HfNbV2O8 (P2/m, #10), under biaxial strain of +4.5% in the (001) plane by LDA => cell volume per atom 11.0 Å3/atom
Hf2TaNbC4 (C2/m, #12), strained +1.12% in shear between [010] and [100] by r2SCAN => average nearest-neighbor distance 2.251 angstrom, shortest center-to-vertex distance in the Ta coordination polyhedron 2.233 angstrom, longest Ta–neighbour distance in the first coordination sphere 2.253 angstrom